Computed values

| Crystal | Symmetry | Case | experiment | Theory | Remark | Result |
|---|---|---|---|---|---|---|
| TiBiO3 | R3m | - | - | PBE | - | density ρ 7.819 g cm⁻³; mean nearest-neighbour (NN) spacing 2.045 Å; lattice parameter a 5.663 Å; unit-cell parameter c 6.994 Å; average distance from the Ti site to its 6 nearest neighbors 2.014 Å |
| β-brass (CuZn) | Pm-3m | at 5 GPa | - | PET-OMAD-S (machine-learned potential) | without LO-TO splitting | highest-frequency Γ mode without LO–TO splitting 223 cm-1 |
| CuInP2O6 | C2 | - | - | MACE-MPA-0+D3(BJ) (machine-learned potential) | - | frequency of the lowest Γ-point optical mode (negative values denote imaginary frequencies) -77.74 cm-1 |
| ordered MoSe0.5Te1.5 | - | sheet, +0.5% uniaxial strain along a shortest lattice vector | - | PBE | - | calculated minimum direct band gap 1.129 eV |
| SnGe2N4 | Pm | -1.5% uniaxial strain along [100] | - | PBE | - | energy relative to the unstrained structure 1.350 meV/atom; uniaxial stress σ (positive in tension) -1.925 GPa |
| WTiCAl | R3m | - | - | PET-MAD-S 1.6 (machine-learned potential) | - | average volume per atom 13 Å³/atom |
| AlB3N4 | Imm2 | - | - | r2SCAN+D3(BJ) | - | CBM effective mass 0.50 m₀ |
| In2Cu3ScO6 | C2/m | +1.2% biaxial strain in the (001) plane | - | MACE-MPA-0 (machine-learned potential) | - | energy relative to the unstrained structure 2.036 meV/atom; ⟨σ_∥⟩ (tension positive) 1.902 GPa |
| MoW2O9 | P-3m1 | - | - | AM05 | - | average volume per atom 14 Å³/atom |
| Ca8Sb4OH2 | I4/mmm | - | - | MACE-MPA-0 (machine-learned potential) | - | frequency of the lowest Γ-point optical mode (negative values denote imaginary frequencies) 39.18 cm-1 |
| Al3GaZn2O8 | Cm | +0.8% biaxial strain in the (100) plane | - | PBEsol | - | lattice parameter a 17.04 Å; cell length b 3.115 Å; unit-cell parameter c 5.395 Å; density ρ 4.775 g cm⁻³; mean nearest-neighbour (NN) spacing 1.910 Å; minimum distance from Ga to its nearest neighbors 1.828 Å |
| Nb5TaC5 | Cm | - | - | PBEsol | - | average DOS within approximately ±0.4 eV of the Fermi level 0.347 states/eV per atom |
| Ca2SnGeF8 | P4mm | on the lattice of Sr2SnGeF8 | - | r2SCAN+rVV10 | - | mean nearest-neighbour (NN) spacing 2.166 Å; average distance from the Ca site to its 4 nearest neighbors 2.349 Å |
| Zr2SrCaO6 | P4/mmm | - | - | PBEsol | - | average volume per atom 14 Å³/atom |
| ThO2 | Fm-3m | +1% biaxial strain in the (001) plane | - | PBEsol | doubtful | directionally averaged hole effective mass (harmonic mean) 1.216 m₀ |
| Pb2W | P6_222 | - | - | PBE | - | average volume per atom 23 Å³/atom |
| CoNiRu | P3m1 | - | - | PBE | doubtful: it includes the strain energy of another functional's geometry | ΔE_f 0.2 eV per atom |
| Al2Ni3Ti | P-3m1 | - | - | PET-OMat-S (machine-learned potential) | - | ΔE_f -0.6 eV per atom |
| GaAl7CaBa | P2 | +1% biaxial strain in the (010) plane | - | PBE | - | lattice parameter a 6.388 Å; cell length b 6.294 Å; unit-cell parameter c 6.493 Å; density ρ 3.174 g cm⁻³; mean nearest-neighbour (NN) spacing 2.821 Å; minimum distance from Ca to its nearest neighbors 3.406 Å |
| L12 MnNi3 | - | - | saturation moment per atom = 1.1 μB (Cu3Au(L1_2) type, ordered, extrapolated to 0 K, highest reported value) | PBE | - | net magnetization 1.1 Bohr magnetons per atom |
| LaFeO3 | R-3c | spins ferromagnetic | LaFeO3 (orthorhombic perovskite, Pnma): saturation moment per atom = 0.0088 μB (single crystal, in a saturating field, weak ferromagnetic moment of canted antiferromagnet) | PBE | - | net magnetization 0.6 Bohr magnetons per atom |
| Al2Ga2SbAs3 | R3m | - | - | PBE | - | Hill shear modulus 35.96 GPa; modulus of elasticity (Hill average) 89.56 GPa; c11 112.1 GPa; c12 35.95 GPa; c13 27.59 GPa; c33 121.0 GPa |
| Ti2LaNaO6 | P4/mmm | - | - | SevenNet-0 (machine-learned potential) | without LO-TO splitting | highest-frequency Γ mode without LO–TO splitting 724 cm-1 |
| CuNiRu | Fmm2 | - | - | PET-OMat-S (machine-learned potential) | - | average volume per atom 13 Å³/atom |